Computed values

With DFT-r2SCAN, we obtain for B substituting for C in Ti2CSb (space group R-3m) (1 in 7) a DOS within ~0.4 eV of E_F of 0.772 states/eV per atom.

Calculations on a neutral Ti-on-Mo antisite (next to 4 Mo and 4 Ti) in TiNbMo2 (space group F-43m) (32-atom cell) with DFT-HSE06 yield a DOS within ~0.4 eV of E_F of 0.972 states/eV per atom.

With DFT-HSE06, we obtain for PtY2Zn5 (space group P21/m) a DOS within ~0.4 eV of E_F of 0.409 states/eV per atom.

With r2SCAN+D3(BJ)-ATM, we obtain for a gallium-for-boron substitution (GaB) (site 2 of 3) in ω-tungsten diboride (site fraction 1/32) a DOS within ~0.4 eV of E_F of 0.265 states/eV per atom.

Calculations on a palladium-for-aluminum substitution (PdAl) in L10 manganese aluminum (site fraction 1/16) with DFT-HSE06 yield a DOS within ~0.4 eV of E_F of 0.372 states/eV per atom, a spin polarization near E_F of -39.29 %, a M_tot per cell of 61.19 Bohr magnetons and a maximum atom-resolved spin moment of 4.103 Bohr magnetons.

With GAM, we obtain for a zinc-for-nickel substitution (ZnNi) in MoNiRu2 (space group P4/mmm) (site fraction 1/8) a DOS within ~0.4 eV of E_F of 0.942 states/eV per atom.

Calculations on Hf3OZr (space group Pm-3m) with DFT-HSE06 yield a DOS within ~0.4 eV of E_F of 0.533 states/eV per atom, a Hill-averaged shear modulus G_H of 83.74 GPa, an E_VRH of 208.9 GPa, a C11 of 214.1 GPa, a C12 of 99.52 GPa and a C44 of 108.0 GPa.

Calculations on a tin-for-silicon substitution (SnSi) (site 4 of 4) in C5Si4W (space group R3m) (site fraction 1/16) with GFN1-xTB (tight binding) (remark: doubtful: the cells may differ in a second way, such as a distortion that only some of them made, so their differences needn't come from the stated change) yield a DOS within ~0.4 eV of E_F of 0.198 states/eV per atom.

With OFR2, we obtain for a tungsten-for-hafnium substitution (WHf) (14-fold site) in AlHf3Ru4 (space group R-3m) (site fraction 1/12) a DOS within ~0.4 eV of E_F of 0.305 states/eV per atom.

With r2SCAN+rVV10, we obtain for a neutral H interstitial in ScZn2Ge (space group P4/mmm) (32-atom cell) a DOS within ~0.4 eV of E_F of 0.273 states/eV per atom.

With DFT-HSE06, we obtain for Au3Ba4 (space group P-1) a DOS within ~0.4 eV of E_F of 0.597 states/eV per atom.

Calculations on Ti4Ag2Al9Fe (space group Cm) (close pair) with DFT-r2SCAN yield a DOS within ~0.4 eV of E_F of 0.471 states/eV per atom, a spin polarization near E_F of -6.52 %, a M_tot per cell of 4.398 Bohr magnetons and a maximum atom-resolved spin moment of 2.804 Bohr magnetons.

With DFT-r2SCAN, we obtain for Hf substituting for Zr (site 1 of 3) in Zr5NbC5 (space group C2/m) (1 in 15) a DOS within ~0.4 eV of E_F of 0.312 states/eV per atom.

Calculations on CNb2P MAX phase with rev-vdW-DF2 yield a DOS within ~0.4 eV of E_F of 0.342 states/eV per atom.

Calculations on Al2MoTi3 (space group Cmmm) with optPBE-vdW yield a DOS within ~0.4 eV of E_F of 0.652 states/eV per atom.

Calculations on Mo3Se7TeTi (space group P1) with GFN1-xTB (tight binding) (remark: doubtful: it relaxed to a cell whose proportions differ from the given one's by over 8%) yield a DOS within ~0.4 eV of E_F of 0.488 states/eV per atom.

With mBEEF, we obtain for an indium-for-germanium substitution (InGe) in CaGePRh2 (space group I4mm) (11.1% In substitution) a DOS within ~0.4 eV of E_F of 0.426 states/eV per atom.

Calculations on a silicon-for-arsenic substitution (SiAs) (next to 1 Al and 3 Ga) in Al4As3Ga2N3 (space group P3m1) (site fraction 1/9) with r2SCAN+SOC yield a DOS within ~0.4 eV of E_F of 0.092 states/eV per atom.

With BEEF-vdW, we obtain for CoCuMnNi (space group Pmmm) a DOS within ~0.4 eV of E_F of 0.963 states/eV per atom, a spin polarization near E_F of -36.77 % and a maximum atom-resolved spin moment of 3.372 Bohr magnetons.

With r2SCAN+SOC, we obtain for neutral indium on the silver site (InAg) in L21 Ag2InSc (64 atoms per supercell) (remark: doubtful) a DOS within ~0.4 eV of E_F of 0.386 states/eV per atom.

Calculations on a ruthenium-for-cobalt substitution (RuCo) in Al3CoSc4 (space group P4/mmm) (site fraction 1/4) with optPBE-vdW yield a DOS within ~0.4 eV of E_F of 0.510 states/eV per atom, a spin polarization near E_F of 8.30 %, a M_tot per cell of 1.904 Bohr magnetons and a maximum atom-resolved spin moment of 0.882 Bohr magnetons.

Calculations on a neutral missing strontium atom (VSr) in Rh2Sn2Sr (space group P4/nmm) (30 atoms per supercell) with DFT-PBEsol yield a DOS within ~0.4 eV of E_F of 0.541 states/eV per atom.

With r2SCAN+rVV10, we obtain for SiSr4Zn3 (space group Pmm2) a DOS within ~0.4 eV of E_F of 0.691 states/eV per atom.

With DFT-r2SCAN, we obtain for a neutral missing tin atom (VSn) (site 2 of 2) in Ag2Ni3Pd3Sn4 (space group P2/m) (24 atoms per supercell) a DOS within ~0.4 eV of E_F of 0.484 states/eV per atom.